When dangling bond on a silicon atom with two Si and one O nearest neighbors, in the vicinity of the HfSiO4/Si(001) interface (0.7 Å into the Si from interface 1, the upper (001) face of Si against HfSiO4, total charge 0, reaction: Si• + H2 → Si-H + H) is calculated with RPBE + transition-state theory with a kT/h prefactor (remark: one path at one site in one model; the released atom ends up bonded, not free; the same calculation in HSE06 missed its lab check), the log10(k_forward [s⁻¹]), ZPE included, at 125 °C is 7.7 and the log10(k_forward [s⁻¹]), ZPE included, at 400 °C is 10.0.

When missing O atom near the interface of amorphous Al2O3 with amorphous InGaZnO4 (6.4 Å into the amorphous InGaZnO4 from interface 1, total charge +1, reaction: H in the O vacancy → the vacancy + H on a nearby anion) is calculated with r2SCAN + transition-state theory with a kT/h prefactor (remark: one path at one site in one model; may include a change elsewhere in the stack; not checked against measurements), the log10(k_forward [s⁻¹]), ZPE included, at 125 °C is 2.6 and the log10(k_forward [s⁻¹]), ZPE included, at 400 °C is 7.1.

We ran LC-ωPBE + transition-state theory with a kT/h prefactor on an O_3≡Si• defect near the SiO2/Si(110) interface (model 2) (3.5 Å into the amorphous SiO2 from interface 1, total charge 0, reaction: Si• + H2 → Si-H + H) (remark: one path at one site in one model; the same calculation in HSE06 missed its lab check) and found that its log10(k_forward [s⁻¹]), ZPE included, at 125 °C is 5.3, its log10(k_forward [s⁻¹]), ZPE included, at 400 °C is 8.6, its zero-point-corrected log10 of the reverse reaction rate in s⁻¹ at 125 °C is 8.8 and its zero-point-corrected log10 of the reverse reaction rate in s⁻¹ at 400 °C is 10.7.

We ran HISS + transition-state theory with a kT/h prefactor on a near-interface dangling-bond defect on a C atom bonded to three Si atoms, in SiO2 on the polar (0001)/(000-1) surfaces of 4H-SiC (0.8 Å into the 4H-SiC from interface 2, the C face, (000-1), of 4H-SiC against SiO2, total charge 0, reaction: C• + H2 → C-H + H) (remark: one path at one site in one model; the same calculation in HSE06 missed its lab check) and found that its log10(k_forward [s⁻¹]), ZPE included, at 125 °C is 4.3, its log10(k_forward [s⁻¹]), ZPE included, at 400 °C is 8.0, its zero-point-corrected log10 of the reverse reaction rate in s⁻¹ at 125 °C is 5.1 and its zero-point-corrected log10 of the reverse reaction rate in s⁻¹ at 400 °C is 8.6.

We ran r2SCAN + transition-state theory with a kT/h prefactor on an O vacancy near the interface of amorphous SiO2 on amorphous InGaZnO4 (0.1 Å into the amorphous SiO2 from interface 2, total charge 0, reaction: the O vacancy + H2 → 2 H on its cations) (remark: one path at one site in one model; not checked against measurements) and found that its log10(k_forward [s⁻¹]), ZPE included, at 125 °C is -3.8, its log10(k_forward [s⁻¹]), ZPE included, at 400 °C is 3.3, its zero-point-corrected log10 of the reverse reaction rate in s⁻¹ at 125 °C is -15.2 and its zero-point-corrected log10 of the reverse reaction rate in s⁻¹ at 400 °C is -3.5.

When an N vacancy near the Si3N4/Al0.25Ga0.75N interface, polar faces of Al0.25Ga0.75N (5.9 Å into the Al0.25Ga0.75N from interface 2, the N face, (000-1), of Al0.25Ga0.75N against Si3N4, total charge +2, reaction: H in the N vacancy → the vacancy + H on a nearby anion) is calculated with r2SCAN + transition-state theory with a kT/h prefactor (remark: one path at one site in one model; not checked against measurements), the log10(k_forward [s⁻¹]), ZPE included, at 125 °C is -15.4, the log10(k_forward [s⁻¹]), ZPE included, at 400 °C is -3.6, the zero-point-corrected log10 of the reverse reaction rate in s⁻¹ at 125 °C is -7.7 and the zero-point-corrected log10 of the reverse reaction rate in s⁻¹ at 400 °C is 0.9.

We ran r2SCAN+rVV10 + transition-state theory with a kT/h prefactor on missing O atom near the interface of amorphous Al2O3 with amorphous InGa3Zn2O8 (6.7 Å into the amorphous InGa3Zn2O8 from interface 2, total charge 0, reaction: the O vacancy + H2 → 2 H on its cations) (remark: one path at one site in one model; not checked against measurements) and found that its log10(k_forward [s⁻¹]), ZPE included, at 125 °C is 0.1, its log10(k_forward [s⁻¹]), ZPE included, at 400 °C is 5.6, its zero-point-corrected log10 of the reverse reaction rate in s⁻¹ at 125 °C is 3.5 and its zero-point-corrected log10 of the reverse reaction rate in s⁻¹ at 400 °C is 7.6.

When missing O atom near the interface of amorphous HfO2 with amorphous InGaZnO4 (0.7 Å into the amorphous HfO2 from interface 2, total charge +2, reaction: H in the O vacancy + H on a nearby anion → the vacancy + H2) is calculated with HISS + transition-state theory with a kT/h prefactor (remark: one path at one site in one model; the reactants have a lower arrangement; not checked against measurements), the log10(k_forward [s⁻¹]), ZPE included, at 125 °C is 7.7 and the log10(k_forward [s⁻¹]), ZPE included, at 400 °C is 10.1.

We ran r2SCAN + transition-state theory with a kT/h prefactor on a Ge dangling bond bonded to two Si atoms and one Ge atom near the interface between SiO2 and fully relaxed Si0.5Ge0.5(001) (0.5 Å into the Si0.5Ge0.5 from interface 2, total charge 0, reaction: Ge• + H2 → Ge-H + H) (remark: one path at one site in one model; the released atom ends up bonded, not free; more than one step, with one saddle converged; the same calculation in HSE06 missed its lab check) and found that its log10(k_forward [s⁻¹]), ZPE included, at 125 °C is -4.8 and its log10(k_forward [s⁻¹]), ZPE included, at 400 °C is 2.7.

When a threefold-coordinated N with a dangling bond (bonded to three Ga) near Si3N4/GaN interfaces on polar GaN faces (0.9 Å into the GaN from interface 2, the N face, (000-1), of GaN against Si3N4, total charge 0, reaction: N• + H2 → N-H + H) is calculated with r2SCAN + transition-state theory with a kT/h prefactor (remark: one path at one site in one model; the released atom ends up bonded, not free; an end point may not be fully relaxed; not checked against measurements), the log10(k_forward [s⁻¹]), ZPE included, at 125 °C is 10.6, the log10(k_forward [s⁻¹]), ZPE included, at 400 °C is 11.8, the zero-point-corrected log10 of the reverse reaction rate in s⁻¹ at 125 °C is 4.5 and the zero-point-corrected log10 of the reverse reaction rate in s⁻¹ at 400 °C is 8.2.

We ran HISS + transition-state theory with a kT/h prefactor on a Si dangling bond (backed by three Si, a model of the Pb1 centre) near the interface of Si4O5N2 on Si(001) (1.0 Å into the Si from interface 2, total charge 0, reaction: Si-H + H′2 → Si-H′ + HH′) (remark: one path at one site in one model; the same calculation in HSE06 missed its lab check) and found that its log10(k_forward [s⁻¹]), ZPE included, at 125 °C is -31.5, its log10(k_forward [s⁻¹]), ZPE included, at 400 °C is -13.1, its zero-point-corrected log10 of the reverse reaction rate in s⁻¹ at 125 °C is -31.5 and its zero-point-corrected log10 of the reverse reaction rate in s⁻¹ at 400 °C is -13.1.

We ran r2SCAN+rVV10 + transition-state theory with a kT/h prefactor on a Si dangling bond (back-bonded to two Ge and one Si) near the HfO2/SiO2/Si0.75Ge0.25(001) interface with Si0.75Ge0.25 strained to Si (0.6 Å into the Si0.75Ge0.25 from interface 4, the lower (001) face of Si0.75Ge0.25 against SiO2, total charge 0, reaction: Si• + H2O → Si-OH + H) (remark: one path at one site in one model; the released atom ends up bonded, not free; may include a change elsewhere in the stack; not checked against measurements) and found that its log10(k_forward [s⁻¹]), ZPE included, at 125 °C is 1.6, its log10(k_forward [s⁻¹]), ZPE included, at 400 °C is 6.5, its zero-point-corrected log10 of the reverse reaction rate in s⁻¹ at 125 °C is -0.8 and its zero-point-corrected log10 of the reverse reaction rate in s⁻¹ at 400 °C is 5.0.

We ran HISS + transition-state theory with a kT/h prefactor on a near-interface Ga dangling bond backed by three N, SiO2 on the polar faces of GaN (0.7 Å into the GaN from interface 1, the Ga face, (0001), of GaN against SiO2, total charge 0, reaction: Ga-H → bare Ga + H on a nearby anion) (remark: one path at one site in one model; not checked against measurements) and found that its log10(k_forward [s⁻¹]), ZPE included, at 125 °C is -10.2 and its log10(k_forward [s⁻¹]), ZPE included, at 400 °C is -0.5.

We ran r2SCAN + transition-state theory with a kT/h prefactor on a Si dangling bond with three Si back-bonds near the SiO2/Si0.75Ge0.25(001) interface, the Si0.75Ge0.25 strained to Si (0.8 Å into the Si0.75Ge0.25 from interface 2, total charge 0, reaction: Si• + H2O → Si-OH + H) (remark: one path at one site in one model; the bonds that change differ from those named; the released atom ends up bonded, not free; the reactants have a lower arrangement; not checked against measurements) and found that its log10(k_forward [s⁻¹]), ZPE included, at 125 °C is 4.5 and its log10(k_forward [s⁻¹]), ZPE included, at 400 °C is 8.2.

When V_O near the a-SiO2/1L-MoS2 interface (2.5 Å into the amorphous SiO2 from interface 1, total charge 0, reaction: Si-Si + HF → Si-F + H-Si) is calculated with HISS + transition-state theory with a kT/h prefactor (remark: one path at one site in one model; not checked against measurements), the log10(k_forward [s⁻¹]), ZPE included, at 125 °C is 0.1, the log10(k_forward [s⁻¹]), ZPE included, at 400 °C is 5.6, the zero-point-corrected log10 of the reverse reaction rate in s⁻¹ at 125 °C is -36.7 and the zero-point-corrected log10 of the reverse reaction rate in s⁻¹ at 400 °C is -16.2.

When the AsGaIn≡As• defect near the interface of Al2O3 on As-ended In0.5Ga0.5As(001) (1.4 Å into the In0.5Ga0.5As from interface 2, the lower As-terminated (001) face of In0.5Ga0.5As against Al2O3, total charge 0, reaction: As• + NH3 → As-NH2 + H) is calculated with r2SCAN + transition-state theory with a kT/h prefactor (remark: one path at one site in one model; the bonds that change differ from those named; the released atom ends up bonded, not free; not checked against measurements), the log10(k_forward [s⁻¹]), ZPE included, at 125 °C is 3.4 and the log10(k_forward [s⁻¹]), ZPE included, at 400 °C is 7.5.